Relaxed structures from a DFT study of CoCp2 adsorbed on bare β-Si3N4(0001)

They can include metastable forms and reference structures, such as a clean host or a free molecule. Learned potentials proposed many of the starting structures, and made any amorphous part.

A slab (C10CoH28N60Si45, net moment 1 μB), relaxed in r2SCAN+rVV10 with the first 60 atoms held:
144
Lattice="13.1581 0 0 -6.5791 11.3953 0 0 0 28" pbc="T T F"
H 10.907 0.976 5
H 6.859 1.361 5
H 1.971 1.461 5
H 4.328 4.775 5
H 0.28 5.159 5
H 8.55 5.26 5
H -2.251 8.573 5
H 6.859 8.957 5
H 1.971 9.058 5
H 4.546 1.866 5.36
H -0.657 2.727 5.36
H 9.268 3.005 5.359
H -2.033 5.664 5.36
H 5.922 6.525 5.36
H 2.689 6.803 5.359
H 4.546 9.463 5.36
H -0.657 10.323 5.36
H -3.89 10.602 5.359
N 8.772 0 6.197
Si 10.487 0.212 6.197
Si 7.731 1.379 6.197
Si 1.52 2.207 6.197
N -0.203 2.392 6.197
N 4.609 2.426 6.197
N 8.752 2.779 6.197
N 2.193 3.798 6.197
Si 3.908 4.011 6.197
Si 1.152 5.177 6.197
Si 8.099 6.006 6.197
N -1.97 6.225 6.197
N 6.376 6.191 6.197
N 2.173 6.577 6.197
N -4.386 7.597 6.197
Si -2.672 7.809 6.197
Si 7.731 8.975 6.197
Si 1.52 9.804 6.197
N -0.203 9.989 6.197
N 4.609 10.023 6.197
N -4.406 10.375 6.197
N 4.386 0 7.649
N 10.985 1.02 7.649
N 1.97 1.372 7.649
N 6.782 1.406 7.649
Si 5.059 1.591 7.649
Si -1.152 2.42 7.649
Si 9.251 3.586 7.649
N -2.193 3.799 7.649
N 4.406 4.818 7.649
N 0.203 5.205 7.649
N 8.549 5.171 7.649
Si -1.52 5.389 7.649
Si 5.427 6.218 7.649
Si 2.672 7.384 7.649
N 4.386 7.597 7.649
N -2.173 8.617 7.649
N 1.97 8.969 7.649
N 6.782 9.003 7.649
Si 5.059 9.188 7.649
Si -1.152 10.017 7.649
Si -3.908 11.183 7.649
N 8.783 0.013 9.114
Si 10.507 0.188 9.072
Si 7.745 1.405 9.073
Si 1.485 2.203 9.071
N -0.233 2.355 9.115
N 4.663 2.421 9.122
N 8.728 2.823 9.11
N 2.197 3.79 9.111
Si 3.922 3.984 9.069
Si 1.167 5.185 9.063
Si 8.079 6.007 9.075
N -1.935 6.212 9.103
N 6.345 6.152 9.113
N 2.165 6.601 9.12
N -4.385 7.598 9.109
Si -2.65 7.785 9.107
Si 7.754 8.998 9.069
Si 1.505 9.822 9.092
N -0.217 9.982 9.106
N 4.656 10.011 9.114
N -4.425 10.43 9.119
N 10.907 1.028 10.543
N 4.288 4.857 10.547
N 0.226 5.112 10.513
N 8.603 5.23 10.544
N -2.239 8.63 10.546
N 6.826 8.902 10.539
N 2.036 9.045 10.525
N 4.385 0.002 10.637
N 6.812 1.297 10.553
N 2.027 1.462 10.556
Si 5.087 1.581 10.644
Si -1.185 2.414 10.634
Si 9.243 3.602 10.637
N 10.957 3.794 10.581
Si -1.535 5.393 10.633
Si 5.425 6.205 10.637
Si 2.658 7.446 10.589
N 4.378 7.592 10.642
Si 5.104 9.184 10.63
Si -1.186 9.995 10.565
Si -3.923 11.211 10.651
Si 7.999 1.385 11.766
Si 1.321 2.394 11.783
Si 3.845 3.785 11.772
Si 1.26 5.303 11.811
Si 7.952 6.197 11.776
Si -5.163 9.028 11.777
Si 3.863 11.367 11.784
N -0.255 2.412 12.047
N 4.611 2.407 12.042
N 8.77 2.768 12.02
N -1.84 6.227 12.02
N 6.359 6.16 12.031
N 1.957 6.768 12.049
Si -2.505 7.727 12.04
N -0.165 9.859 11.952
N 4.705 10.026 12.025
N -4.457 10.445 12.041
Si 1.531 9.642 12.074
N -4.345 7.594 12.248
N 2.166 3.871 12.259
N 2.208 11.332 12.28
H 4.839 7.85 13.203
C -0.735 9.753 13.296
C -1.975 8.831 13.473
Co 2.009 7.994 13.637
H -2.859 9.451 13.669
H -1.022 10.75 13.661
C 4.119 7.826 13.999
H 3.66 5.649 14.137
C 0.346 9.205 14.27
C 3.486 6.651 14.498
H 3.832 9.955 14.537
C -1.624 8.01 14.651
C 3.568 8.921 14.685
H 0.844 10.002 14.818
H -2.324 7.329 15.121
C -0.361 8.207 15.079
C 2.587 7.004 15.527
C 2.619 8.409 15.634
H 0.057 7.721 15.948
H 1.954 6.328 16.08
H 2.038 9.001 16.323

A slab (C10CoH28N60Si45, net moment 1 μB), relaxed in r2SCAN+rVV10 with the first 60 atoms held:
144
Lattice="13.1581 0 0 -6.5791 11.3953 0 0 0 28" pbc="T T F"
H 10.907 0.976 5
H 6.859 1.361 5
H 1.971 1.461 5
H 4.328 4.775 5
H 0.28 5.159 5
H 8.55 5.26 5
H -2.251 8.573 5
H 6.859 8.957 5
H 1.971 9.058 5
H 4.546 1.866 5.36
H -0.657 2.727 5.36
H 9.268 3.005 5.359
H -2.033 5.664 5.36
H 5.922 6.525 5.36
H 2.689 6.803 5.359
H 4.546 9.463 5.36
H -0.657 10.323 5.36
H -3.89 10.602 5.359
N 8.772 0 6.197
Si 10.487 0.212 6.197
Si 7.731 1.379 6.197
Si 1.52 2.207 6.197
N -0.203 2.392 6.197
N 4.609 2.426 6.197
N 8.752 2.779 6.197
N 2.193 3.798 6.197
Si 3.908 4.011 6.197
Si 1.152 5.177 6.197
Si 8.099 6.006 6.197
N -1.97 6.225 6.197
N 6.376 6.191 6.197
N 2.173 6.577 6.197
N -4.386 7.597 6.197
Si -2.672 7.809 6.197
Si 7.731 8.975 6.197
Si 1.52 9.804 6.197
N -0.203 9.989 6.197
N 4.609 10.023 6.197
N -4.406 10.375 6.197
N 4.386 0 7.649
N 10.985 1.02 7.649
N 1.97 1.372 7.649
N 6.782 1.406 7.649
Si 5.059 1.591 7.649
Si -1.152 2.42 7.649
Si 9.251 3.586 7.649
N -2.193 3.799 7.649
N 4.406 4.818 7.649
N 0.203 5.205 7.649
N 8.549 5.171 7.649
Si -1.52 5.389 7.649
Si 5.427 6.218 7.649
Si 2.672 7.384 7.649
N 4.386 7.597 7.649
N -2.173 8.617 7.649
N 1.97 8.969 7.649
N 6.782 9.003 7.649
Si 5.059 9.188 7.649
Si -1.152 10.017 7.649
Si -3.908 11.183 7.649
Si 10.509 0.181 9.068
Si 7.756 1.393 9.061
Si 1.5 2.201 9.118
N -0.231 2.353 9.11
N 4.645 2.416 9.105
N 8.735 2.817 9.111
N 2.188 3.787 9.124
Si 3.905 3.99 9.061
Si 1.154 5.204 9.116
Si 8.059 6.008 9.069
N -1.947 6.218 9.101
N 6.346 6.178 9.11
N 2.157 6.614 9.111
N 8.769 7.597 9.128
Si -2.66 7.785 9.067
Si 7.742 9 9.07
Si 1.492 9.793 9.079
N -0.235 9.958 9.118
N 4.656 10.014 9.116
N -4.417 10.411 9.113
N 2.205 11.389 9.119
N 10.923 1.035 10.549
N 6.828 1.301 10.525
N 4.33 4.849 10.502
N 8.561 5.227 10.546
N -2.265 8.635 10.541
N 6.8 8.922 10.536
N 2.023 9.028 10.548
N 4.38 0.015 10.618
N 1.947 1.393 10.61
Si 5.102 1.596 10.616
Si -1.194 2.45 10.557
Si 9.221 3.613 10.63
N 10.934 3.81 10.589
N 0.213 5.131 10.556
Si -1.492 5.389 10.607
Si 5.389 6.217 10.626
N 4.363 7.598 10.605
Si 5.063 9.163 10.635
Si -1.178 10.012 10.639
Si -3.918 11.2 10.633
Si 2.635 7.356 10.672
Si 3.889 3.793 11.738
Si 7.95 1.446 11.78
Si 7.879 6.147 11.791
Si -2.754 7.582 11.773
Si 7.928 9.044 11.783
Si 1.322 9.918 11.797
Si 3.855 11.354 11.77
N -0.2 2.51 11.961
N 4.772 2.475 11.995
N 8.767 2.802 12.041
Si 1.179 5.241 12.036
N -2.035 6.176 12.003
N 6.301 6.178 12.049
N 2.082 6.613 12.043
N 4.665 10.003 12.047
N -4.382 10.377 12.037
Si 1.485 2.213 12.062
N -0.26 9.98 12.052
N 2.268 3.789 12.205
N 8.735 7.588 12.268
N 2.186 11.376 12.255
H -1.71 3.385 13.137
H 3.736 0.607 13.215
C -0.624 3.244 13.173
C 0.067 4.649 13.453
H -0.713 5.407 13.602
C 3.348 1.02 14.129
C -0.212 2.417 14.372
Co 1.828 2.417 14.371
H 4.675 2.766 14.496
H -0.684 1.46 14.562
H -4.874 10.994 14.643
C 3.876 2.131 14.841
C 0.752 4.431 14.759
C 2.303 0.447 14.935
H 1.308 5.213 15.264
C 0.297 3.271 15.388
C 2.22 1.181 16.133
C 3.159 2.251 16.054
H 0.38 3.054 16.441
H 3.302 3.022 16.797
H 1.507 1.017 16.926

A slab (C10CoH28N60Si45, net moment 1 μB), relaxed in r2SCAN+rVV10 with the first 60 atoms held:
144
Lattice="13.1581 0 0 -6.5791 11.3953 0 0 0 28" pbc="T T F"
H 10.907 0.976 5
H 6.859 1.361 5
H 1.971 1.461 5
H 4.328 4.775 5
H 0.28 5.159 5
H 8.55 5.26 5
H -2.251 8.573 5
H 6.859 8.957 5
H 1.971 9.058 5
H 4.546 1.866 5.36
H -0.657 2.727 5.36
H 9.268 3.005 5.359
H -2.033 5.664 5.36
H 5.922 6.525 5.36
H 2.689 6.803 5.359
H 4.546 9.463 5.36
H -0.657 10.323 5.36
H -3.89 10.602 5.359
N 8.772 0 6.197
Si 10.487 0.212 6.197
Si 7.731 1.379 6.197
Si 1.52 2.207 6.197
N -0.203 2.392 6.197
N 4.609 2.426 6.197
N 8.752 2.779 6.197
N 2.193 3.798 6.197
Si 3.908 4.011 6.197
Si 1.152 5.177 6.197
Si 8.099 6.006 6.197
N -1.97 6.225 6.197
N 6.376 6.191 6.197
N 2.173 6.577 6.197
N -4.386 7.597 6.197
Si -2.672 7.809 6.197
Si 7.731 8.975 6.197
Si 1.52 9.804 6.197
N -0.203 9.989 6.197
N 4.609 10.023 6.197
N -4.406 10.375 6.197
N 4.386 0 7.649
N 10.985 1.02 7.649
N 1.97 1.372 7.649
N 6.782 1.406 7.649
Si 5.059 1.591 7.649
Si -1.152 2.42 7.649
Si 9.251 3.586 7.649
N -2.193 3.799 7.649
N 4.406 4.818 7.649
N 0.203 5.205 7.649
N 8.549 5.171 7.649
Si -1.52 5.389 7.649
Si 5.427 6.218 7.649
Si 2.672 7.384 7.649
N 4.386 7.597 7.649
N -2.173 8.617 7.649
N 1.97 8.969 7.649
N 6.782 9.003 7.649
Si 5.059 9.188 7.649
Si -1.152 10.017 7.649
Si -3.908 11.183 7.649
N 8.77 0.002 9.117
Si 10.498 0.199 9.073
Si 7.745 1.408 9.101
Si 1.5 2.209 9.071
N -0.223 2.347 9.111
N 4.64 2.415 9.131
N 8.749 2.811 9.111
N 2.189 3.802 9.116
Si 3.917 3.989 9.095
Si 1.164 5.202 9.071
Si 8.088 5.989 9.114
N -1.923 6.21 9.118
N 6.364 6.189 9.084
N 2.151 6.62 9.109
N 8.774 7.589 9.13
Si -2.658 7.775 9.071
Si 7.744 8.994 9.073
Si 1.486 9.817 9.056
N -0.239 9.959 9.11
N 4.658 10.032 9.103
N -4.416 10.416 9.116
N 10.906 1.04 10.545
N 2.077 1.453 10.546
N 4.35 4.852 10.521
Si 5.343 6.274 10.483
N -2.273 8.617 10.543
N 6.803 8.938 10.542
N 2.017 9.049 10.515
N 6.808 1.34 10.561
Si 5.095 1.581 10.624
Si -1.15 2.402 10.64
Si 9.266 3.572 10.64
N -2.175 3.788 10.593
N 0.252 5.131 10.554
N 8.571 5.183 10.584
Si -1.488 5.368 10.643
Si 2.639 7.43 10.62
N 4.345 7.648 10.556
Si 5.071 9.218 10.629
Si -1.176 9.977 10.627
Si -3.912 11.199 10.64
N 4.391 0.002 10.657
Si 1.335 9.973 11.744
Si 10.384 0.002 11.779
Si 1.396 2.425 11.759
Si 1.419 5.25 11.783
N 6.345 6.277 11.827
Si -2.741 7.547 11.784
Si -5.177 9.004 11.762
Si 7.759 1.529 12.004
N -0.185 2.403 12.02
N 8.8 2.774 12.039
Si 4.073 4.08 12.043
Si 7.987 5.911 12.032
N -1.942 6.182 12.044
N 2.183 6.64 12.034
N -0.24 9.873 12.01
N 4.598 10.021 12.031
N -4.391 10.383 12.035
N 4.852 2.547 12.064
N 8.723 0.013 12.258
N 2.282 3.818 12.251
N 8.759 7.549 12.261
C 5.953 6.07 13.211
H -2.057 11.035 13.243
C 4.769 5.096 13.483
Co 5.736 2.131 13.68
C 7.269 5.368 13.745
H 5.743 7.021 13.719
H 3.93 5.633 13.931
H 0.563 10.953 13.879
C 5.014 0.208 14.015
C 6.414 0.217 14.292
C 5.369 4.117 14.44
C 6.755 4.139 14.422
H 7.798 5.933 14.523
C 4.38 1.061 14.961
H 3.324 1.284 15.002
H 7.377 3.638 15.148
C 6.648 1.131 15.343
H 4.774 3.778 15.271
H 7.609 1.373 15.77
C 5.383 1.617 15.774
H 5.236 2.333 16.568
